Computed values

Task: estimate the r2SCAN+rVV10 result for U3ZrSb5 (space group P63/mcm).
Answer: density ρ 10 g/cm3

Task: estimate the r2SCAN+U result for K<sub>3</sub>Ag<sub>2</sub>FeF<sub>9</sub> (space group C2/m).
Answer: μ_0M_s 0.20 T and spin polarization at the Fermi level 100 %

Q: What does r2SCAN+rVV10 give for In2GaBr3 (space group Immm)?
A: The convex hull distance ΔE<sub>hull</sub> is 122 meV per atom, the energy of cohesion is 2.72 eV per atom and the density ρ is 4.48 g/cm3.

Q: What does DFT-r2SCAN give for Sc<sub>6</sub>Mn<sub>2</sub>Zn (space group Immm)?
A: The μ_0M_s is 0.26 T and the spin polarization at the Fermi level is -9 %.

Task: estimate the r2SCAN+U result for Mg<sub>4</sub>CoO<sub>5</sub> (space group P-1).
Answer: heat of formation -2.69 eV per atom

Task: estimate the r2SCAN+U result for RbFePaO<sub>4</sub> (space group Imma).
Answer: VB1–VB2 splitting in the spin channel of the VBM 0.00 eV

Task: estimate the r2SCAN+rVV10 result for NaAg<sub>2</sub>SeCl<sub>8</sub> (space group P2/m).
Answer: electron effective mass m<sub>n</sub>* (density of states) 11 m_e, conduction-band effective DOS at 300 K 9.6e+20 per cm³, ΔE to next CB (same spin) 0.63 eV, m<sub>h</sub>* 2.2 m_e, m*<sub>DOS</sub>,h 4.3 m_e and effective valence band density of states (300 K) 2.2e+20 per cm³

Task: estimate the DFT-r2SCAN result for CoPt<sub>12</sub>Cu<sub>3</sub> (space group P4/mmm) (remark: metallic, and in good metals electrons carry most of the heat).
Answer: K/G 2.92, speed of longitudinal sound waves 4.38 km s⁻¹, v<sub>t</sub> 2.12 km s⁻¹, Debye sound velocity v<sub>D</sub> 2.38 km s⁻¹, Debye characteristic temperature 292 K and κ<sub>min</sub> 0.81 W/mK